First-principles data

slab model of the orthorhombic Pca21 HfO$_2$ (100) surface (free-standing, 6 cation layers), c-polar, clean 1×2 slab cell, 1 Zr substituting Hf per 51 Å² cell, dopants mid-film | r2SCAN on r2SCAN+rVV10 geometries (remark: not checked against measurements) | solution energy (taking up monoclinic ZrO2 and giving off monoclinic HfO2): -0.022 eV per Zr | magnitude of the dopant-induced change in the vacuum potential step across the slab: 0.03 eV